Computed values

Crystal & Space group & Functional & Result \\
\hline
monoclinic C6H10BaNiO11 & Cc, monoclinic & HSE06 & calculated band gap 5.8 eV \\
tetragonal Ba$_2$CaCu$_2$HgO$_6$ & P4/mmm, tetragonal & r2SCAN+U & volume 16 Å³ per atom \\